organosilicate glass (SiCOH) with CH3/Si = 2/3 (Si27C18O45H54 model), reaction Si-CH3 + HBr → Si-Br + CH4 of one molecule with one Si-CH3 bond, after the molecule has cleaved one typical 1.83 Å bond between the attacked Si center with 3 O and 1 C ligands and a leaving C connected to 3 H and 1 Si at 109, 110 and 113 degrees to that bond; r²SCAN+rVV10 (remark: the glass is a bond-switching model); Bader charge on the attacked Si atom: 3.15 e; q_Bader(Br of the molecule): -0.70 e
amorphous-phase Al2SiO5, reaction Si-O + NH3 → Si-NH2 + H-O of one molecule with one Si-O bond, at one 1.57 Å bond picked for a low transition state, with the attacked Si bonded to 4 O, and the leaving O to 1 Si and 1 Al at an angle of 147° to the bond, before the molecule comes; r²SCAN+rVV10 (remark: a learned potential made the glass); Bader charge on the attacked Si atom: 3.24 e; partial charge (Bader) on the leaving O: -1.62 e
CH2-bridged OSG (SiCOH) with CH2 at 25% of the bridging sites (modeled as Si32C16O48H32), reaction Si-O + NH3 → Si-NH2 + H-O of one molecule with one Si-O bond, after reaction at a typical Si–O bond with length 1.64 Å and Si–O–Si angle 131°, attacked Si initially having 2 O and 2 C neighbors, leaving O having 2 Si; r²SCAN+rVV10 (remark: the glass is a bond-switching model; other bonds change too); Bader charge on the attacked Si atom: 2.98 e; partial charge (Bader) on the leaving O: -1.42 e; q_Bader(N of the molecule): -1.65 e; partial charge (Bader) on the transferred H: 0.62 e
organosilicate glass (SiCOH) with one methyl group to three Si (modelled as Si30C10O55H30), reaction Si-CH3 + HCl → Si-Cl + CH4 of one molecule with one Si-CH3 bond, at one 1.83 Å bond picked as typical, with the attacked Si bonded to 3 O and 1 C, and the leaving C to 3 H and 1 Si at angles of 110°, 110° and 112° to the bond, at the transition state; r²SCAN+rVV10 (remark: the glass is a bond-switching model); Bader charge on the attacked Si atom: 3.16 e; partial charge (Bader) on the leaving C: -0.57 e; q_Bader(Cl of the molecule): -0.66 e; partial charge (Bader) on the transferred H: 0.16 e
hydrogenated amorphous silicon carbon nitride (SiCN:H) with 39 at.% H (model composition Si36N22C28H54), reaction Si-CH3 + H2 → Si-H + CH4 of one molecule with one Si-CH3 bond, at one 1.86 Å bond picked for a low transition state, with the attacked Si bonded to 3 N and 1 C, and the leaving C to 3 H and 1 Si at angles of 109°, 112° and 113° to the bond, before the molecule comes; r²SCAN+rVV10 (remark: the glass is a bond-switching model); Bader charge on the attacked Si atom: 3.03 e; partial charge (Bader) on the leaving C: -0.72 e
non-crystalline SiC hydrogenated to 42 at.% H (cell formula Si40C44H60), reaction Si-H + HCl → Si-Cl + H2 of one molecule with one Si-H bond, at one 1.51 Å bond picked as typical, with the attacked Si bonded to 1 H and 3 C, and the leaving H to 1 Si, before the molecule comes; r²SCAN+rVV10 (remark: the glass is a bond-switching model); Bader charge on the attacked Si atom: 2.76 e; partial charge (Bader) on the leaving H: -0.67 e
amorphous-phase SiO2, reaction Si-O + HBr → Si-Br + H-O of one molecule with one Si-O bond, pristine network before the molecule arrives, at one representative 1.62 Å bond from the attacked Si in its SiO4 unit to the leaving O, which bridges 2 Si at 128°; r²SCAN+rVV10 (remark: a learned potential made the glass); Bader charge on the attacked Si atom: 3.27 e; partial charge (Bader) on the leaving O: -1.63 e
hydrogenated amorphous silicon carbon nitride (SiCN:H) with 21 at.% H (model composition Si46N32C26H28), reaction Si-C + NH3 → Si-NH2 + H-C of one molecule with one Si-C bond, after the molecule has cleaved one typical 1.88 Å bond between the attacked Si center with 2 N and 2 C ligands and a leaving C connected to 1 H and 3 Si at 109, 114 and 116 degrees to that bond; r²SCAN+rVV10 (remark: the glass is a bond-switching model); Bader charge on the attacked Si atom: 3.02 e; partial charge (Bader) on the leaving C: -1.41 e; q_Bader(N of the molecule): -1.60 e; partial charge (Bader) on the transferred H: 0.03 e